Crystal & Symmetry & Case & Theory & Remark & Result \\
\hline
Au2CdSnS4 & I-42m & - & HISS & - & electron effective mass m* 0.11 m0 \\
C15 TiCr2 & - & - & EV93 & - & electronic DOS in a window of about ±0.2 eV centered on the Fermi energy 0.521 states/eV per atom \\
Rb2SrSnTe4 & I-42m & - & PBEsol & - & elastic tensor component C33 42.88 GPa; elastic tensor component C44 2.47 GPa; ν (Hill average) 0.361 \\
CuIn2SbSe2 & I-4m2 & - & PET-OMat-S+D3(BJ) (machine-learned potential) & - & elastic tensor component C44 26.84 GPa; ν (Hill average) 0.336; isotropic aggregate V_P 3.642 km/s; polycrystalline transverse sound velocity 1.810 km/s; θ_D from elastic constants 199.9 K \\
KAgC2 & P42/mmc & - & HSE06 & - & computed E_g (direct) 3.819 eV \\
Ag2Rh5 & I4/mmm & under uniaxial strain of +3% in the [001] direction, other dimensions fixed & PBEsol & - & electronic DOS in a window of about ±0.2 eV centered on the Fermi energy 1.174 states/eV per atom; strain energy 10.90 meV/atom; uniaxial stress σ (positive in tension) 7.713 GPa \\
CrMn2Si & Fm-3m & - & PBEsol & - & K_0 288 GPa \\
MgHg3SeTe3 & R3m & -1.6% (0001) biaxial strain & SOGGA & - & mean atomic volume 31.9 Å³ per atom \\
ZnIr2Sn2 & P-3m1 & - & r2SCAN+SOC & - & electronic DOS in a window of about ±0.2 eV centered on the Fermi energy 0.381 states/eV per atom \\
L21 ZrCu2In & - & - & rMS-RPBEl & - & electronic DOS in a window of about ±0.2 eV centered on the Fermi energy 0.325 states/eV per atom; mean magnitude of the group velocity on the Fermi surface 7.115 10⁵ m/s \\
V2PtSi2 & Immm & - & mBEEF & - & electronic DOS in a window of about ±0.2 eV centered on the Fermi energy 0.600 states/eV per atom \\
BaIrGe2 & R-3m & - & MACE-MPA-0 (machine-learned potential) & without LO-TO splitting & highest Γ-point phonon frequency 160 cm-1 \\
Al7P4SbAs2 & P1 & - & PBEsol & - & Vickers hardness (empirical model) 6.180 GPa; isotropic aggregate V_P 6.481 km/s; polycrystalline transverse sound velocity 3.619 km/s; θ_D from elastic constants 426.9 K \\
ScIn3Se6 & R3 & - & r2SCAN & doubtful & ε_s 23.6 \\
Cs2AuCl & Cmcm & +2.4% biaxial strain in the (001) plane & HSE06 & - & a 5.150 Å; unit-cell edge length b 28.18 Å; unit cell dimension c 4.946 Å; ρ 4.611 g/cm3; ⟨d_NN⟩ 3.401 Å; minimum distance from Cs to its nearest neighbors 3.525 Å \\
ZnPdP & F-43m & - & MACE-MPA-0 (machine-learned potential) & - & K_0 100 GPa \\